Computed values

## a-InGaZnO (In:Ga:Zn = 2:3:1), metal with a share of the trapped electrons at interstitial H (charge -1; with two electrons trapped on metals)
HSE06 on r2SCAN geometries results
remark: such values missed their lab check, which had only other elements; a learned potential made the glass; most sites may ionize in a larger cell; some sites include a lasting rearrangement of the glass; most sites are probably less stable than at charge +1
absolute value of C_Q(¹¹⁵In), averaged over 7 In-occupied sites: 274 MHz
lowest absolute value of C_Q(¹¹⁵In) across 7 sites occupied by indium: 181 MHz
largest ¹¹⁵In NMR quadrupolar coupling magnitude C_Q among 7 sites where the atom in question is indium: 363 MHz
¹¹⁵In NQCC (C_Q) magnitude scatter (1σ, N = 7 In sites): 66 MHz

## a-InGaZnO4, metal with a share of the trapped electrons at an O vacancy (charge 0)
HSE06 on r2SCAN geometries results
remark: such values missed their lab check, which had only other elements; a learned potential made the glass; some sites may ionize in a larger cell; some sites include a lasting rearrangement of the glass
absolute value of C_Q(¹¹⁵In), averaged over 50 In-occupied sites: 264 MHz
lowest absolute value of C_Q(¹¹⁵In) across 50 sites occupied by indium: 78 MHz
largest ¹¹⁵In NMR quadrupolar coupling magnitude C_Q among 50 sites where the atom in question is indium: 612 MHz
¹¹⁵In NQCC (C_Q) magnitude scatter (1σ, N = 50 In sites): 104 MHz
mean abs(C_Q) of ¹¹⁵In bonded to 3 O (12 sites): 308 MHz
mean abs(C_Q) of ¹¹⁵In bonded to 4 O (29 sites): 246 MHz

## a-InGaZnO (In:Ga:Zn = 3:1:1), nearest metal to an H on metal at an O vacancy holding one H (charge +1)
r²SCAN results
remark: such values missed their lab check, which had only other elements; a learned potential made the glass; some sites include a lasting rearrangement of the glass
absolute value of C_Q(¹¹⁵In), averaged over 5 In-occupied sites: 223 MHz
lowest absolute value of C_Q(¹¹⁵In) across 5 sites occupied by indium: 118 MHz
largest ¹¹⁵In NMR quadrupolar coupling magnitude C_Q among 5 sites where the atom in question is indium: 360 MHz
¹¹⁵In NQCC (C_Q) magnitude scatter (1σ, N = 5 In sites): 115 MHz

## a-InGaZnO (In:Ga:Zn = 1:2:1), metal with a share of the trapped electrons at interstitial H (charge -1; with two electrons trapped on metals)
LAK on r2SCAN geometries results
remark: such values missed their lab check, which had only other elements; a learned potential made the glass; some sites may ionize in a larger cell; most sites include a lasting rearrangement of the glass; most sites are probably less stable than at charge +1
absolute value of C_Q(¹¹⁵In), averaged over 14 In-occupied sites: 337 MHz
lowest absolute value of C_Q(¹¹⁵In) across 14 sites occupied by indium: 214 MHz
largest ¹¹⁵In NMR quadrupolar coupling magnitude C_Q among 14 sites where the atom in question is indium: 460 MHz
¹¹⁵In NQCC (C_Q) magnitude scatter (1σ, N = 14 In sites): 70 MHz
mean abs(C_Q) of ¹¹⁵In bonded to 3 O (5 sites): 379 MHz
mean abs(C_Q) of ¹¹⁵In bonded to 4 O (7 sites): 317 MHz

## a-InGaZnO (In:Ga:Zn = 4:2:3), nearest metal to an H on metal at an O vacancy holding one H (charge +1)
LAK on r2SCAN geometries results
remark: such values missed their lab check, which had only other elements; a learned potential made the glass
absolute value of C_Q(¹¹⁵In), averaged over 7 In-occupied sites: 190 MHz
lowest absolute value of C_Q(¹¹⁵In) across 7 sites occupied by indium: 149 MHz
largest ¹¹⁵In NMR quadrupolar coupling magnitude C_Q among 7 sites where the atom in question is indium: 238 MHz
¹¹⁵In NQCC (C_Q) magnitude scatter (1σ, N = 7 In sites): 38 MHz
size of the quadrupole coupling C_Q of ¹¹⁵In (mean over the 4 sites where it's bonded to 4 O and 1 H): 191 MHz
size of the quadrupole coupling C_Q of ¹¹⁵In (mean over the 3 sites where it's bonded to 5 O and 1 H): 190 MHz

## a-InGaO (In:Ga = 1:1), metal atom (of those within 4 Å) whose 1s level changes most at interstitial H (charge +1)
r²SCAN results
remark: such values missed their lab check, which had only other elements; a learned potential made the glass; some sites include a lasting rearrangement of the glass
absolute value of C_Q(¹¹⁵In), averaged over 10 In-occupied sites: 258 MHz
lowest absolute value of C_Q(¹¹⁵In) across 10 sites occupied by indium: 154 MHz
largest ¹¹⁵In NMR quadrupolar coupling magnitude C_Q among 10 sites where the atom in question is indium: 342 MHz
¹¹⁵In NQCC (C_Q) magnitude scatter (1σ, N = 10 In sites): 59 MHz

## a-InZnO (In:Zn = 1:2), metal with a share of the trapped electrons at interstitial H (charge -1; with two electrons trapped on metals)
r²SCAN results
remark: such values missed their lab check, which had only other elements; a learned potential made the glass; most sites may ionize in a larger cell; some sites include a lasting rearrangement of the glass; most sites are probably less stable than at charge +1
absolute value of C_Q(¹¹⁵In), averaged over 9 In-occupied sites: 294 MHz
lowest absolute value of C_Q(¹¹⁵In) across 9 sites occupied by indium: 209 MHz
largest ¹¹⁵In NMR quadrupolar coupling magnitude C_Q among 9 sites where the atom in question is indium: 501 MHz
¹¹⁵In NQCC (C_Q) magnitude scatter (1σ, N = 9 In sites): 100 MHz